Ti₂Ru₃Al₃ [P-4m2] was studied in DFT (PBE), where its DOS within ~0.4 eV of E_F equals 0.611 states/eV per atom.
Hf₂Nb₂Mo₂C₅ [Cm] was studied in r2SCAN+rVV10, where its DOS within ~0.4 eV of E_F equals 0.336 states/eV per atom.
Within DFT (LDA), TiNiSi [P4/nmm] is found to have a DOS within ~0.4 eV of E_F of 0.640 states/eV per atom.
Hf₂Au [I4/mmm] (under -0.75% of biaxial strain in the (001) plane) was studied in DFT (PBEsol), where its DOS within ~0.4 eV of E_F equals 0.482 states/eV per atom.
PdSn₄ [Ccce] was studied in BLYP, where its DOS within ~0.4 eV of E_F equals 0.480 states/eV per atom.
Within DFT (LDA), ZrSnTe₄ [P-3m1] is found to have a DOS within ~0.4 eV of E_F of 0.386 states/eV per atom.
Within DFT (PBEsol), h-ScMnO₃ is found to have a DOS within ~0.4 eV of E_F of 0.139 states/eV per atom, a spin polarization around the Fermi energy of -3.37 % and a maximum local spin moment of 3.459 μB. As measured, it has an ordered moment of 4 μB (hexagonal YMnO3 type, for Mn, approximate, neutron diffraction).
Zr₃CN [R3c] was studied in DFT (PBE), where its DOS within ~0.4 eV of E_F equals 0.621 states/eV per atom.
Within DFT (PBEsol), Zn₃Al₅ [P2/m] (remark: doubtful: the k-mesh, or the interpolation on it, may be too coarse) is found to have a DOS within ~0.4 eV of E_F of 0.323 states/eV per atom.
Cl on the Se site (3-fold site) in GeSc₂Se₂Te₂ [R3m] (1 in 8) was studied in rVV10, where its DOS within ~0.4 eV of E_F equals 0.310 states/eV per atom.
Se substituting for S (next to 2 Hf and 2 Te) in a sheet of Hf2Te3S3 (8.33% Se) was studied in DFT (PBE), where its DOS within ~0.4 eV of E_F equals 0.162 states/eV per atom.
Within DFT (r2SCAN), Si₂CGe [R3m] (under +0.5% of biaxial strain in the (0001) plane (on the ordered crystal's own axes)) is found to have a DOS within ~0.4 eV of E_F of 0.152 states/eV per atom.
P on the N site in Ti₄C₃N [R-3m] (1 in 4) was studied in DFT (PBEsol), where its DOS within ~0.4 eV of E_F equals 0.212 states/eV per atom.
PtNiGeSi [Pmn2₁] was studied in DFT (PBE), where its DOS within ~0.4 eV of E_F equals 0.292 states/eV per atom.
Within DFT (r2SCAN), Nb on the Ta site (next to 4 Mo, 5 Ta and 5 W) in Ta₂W₂Mo [I4mm] (under +3% of biaxial strain in the (001) plane, 25% Nb) is found to have a DOS within ~0.4 eV of E_F of 0.574 states/eV per atom.
Within DFT (PBEsol), Mo4CoPtNi2 [P4/mmm] is found to have a DOS within ~0.4 eV of E_F of 0.896 states/eV per atom, a spin polarization around the Fermi energy of 5.99 % and a maximum local spin moment of 0.773 μB.
Within DFT (PBEsol), HfNbZr2O8 [Fmm2] (remark: doubtful: the average over energy may be far from the value at the Fermi level itself, and can even change the other way) is found to have a DOS within ~0.4 eV of E_F of 0.336 states/eV per atom.
Within SCAN, Ga on the Li site in LiSb [P4/mmm] (1 in 16) (remark: doubtful) is found to have a DOS within ~0.4 eV of E_F of 0.348 states/eV per atom.
Within RPBE, Pt on the Ni site in L10 NiCu (25% Pt) (remark: doubtful: the average over energy may be far from the value at the Fermi level itself, and can even change the other way) is found to have a DOS within ~0.4 eV of E_F of 1.162 states/eV per atom.
Within DFT (LDA), ordered In₀.₅Al₁.₅NAs [Pm] is found to have a DOS within ~0.4 eV of E_F of 0.139 states/eV per atom.
Within PW91, Ga₃PAsSb [P3m1] is found to have a DOS within ~0.4 eV of E_F of 0.044 states/eV per atom.
TaWN₂ [P-6m2] was studied in DFT (PBE), where its DOS within ~0.4 eV of E_F equals 0.406 states/eV per atom.
ordered TiTa₀.₅Nb₀.₅Si₄ [C222] was studied in DFT (PBE), where its DOS within ~0.4 eV of E_F equals 0.278 states/eV per atom.
Mg₅In [P-62m] was studied in DFT (PBEsol), where its DOS within ~0.4 eV of E_F equals 0.373 states/eV per atom.